Computed values

[DFT-r2SCAN] NbAl3 in I4/mmm, no. 139, In diffusion by exchange with a vacancy, Al-site substitutional–vacancy pair, vacancy also on the Al site: Bader charge of In (at the transition state) = -0.74 e, magnetic moment of In (at the transition state) = 0 μB, relaxation volume (at the transition state) = 5.2 Å³, shortest In-Al distance (at the transition state) = 2.75 Å, shortest In-Nb distance (at the transition state) = 2.88 Å
[DFT-r2SCAN] NbC in Fm-3m, In migration by the vacancy mechanism, on Nb's site, paired with a vacancy of Nb: Bader charge of In (at the transition state) = 0.76 e, magnetic moment of In (at the transition state) = 0 μB, relaxation volume (at the transition state) = 6.8 Å³, shortest In-C distance (at the transition state) = 2.21 Å